Computed values

r2SCAN+rVV10 run on parallel bilayer of Bi2Se3 with its upper layer shifted 5/12 of the cell's long diagonal from AbCaB BcAbC stacking, sites lettered from the bottom, anions in capitals, AbCaB CaBcA is at 1/3 (remark: not checked against measurements) finished: energy relative to AbCaB CaBcA stacking = 18.32 meV per unit cell, vertical distance between the nearest atomic planes of adjacent layers = 2.940 Å